Calculated properties

LiCrV(PO4)2F2 (P1); r2SCAN+U; electron effective mass for density of states calculations 5.7 mₑ; effective density of states for electrons at room temperature 3.4e+20 cm^-3; energy of the next same-spin conduction band above the lowest conduction band 0.02 eV; absolute energy difference between the majority- and minority-spin conduction band edges 0.87 eV; effective mass of a hole (m*_h) 2.6 mₑ; m_dh* 2.5 mₑ